At the PBEsol level, ordered Zn₀.₂Cd₀.₈Se₀.₄S₀.₆ (space group C2) shows an onset of the high-absorption region (α ≥ 10/μm) of 2.603 eV, an optical reflectivity at a wavelength of 589 nm of 23.03 %, a n at 589 nm of 2.805, a k at 589 nm of 0.313, a n at 193 nm of 1.936 and a k at 193 nm of 1.667.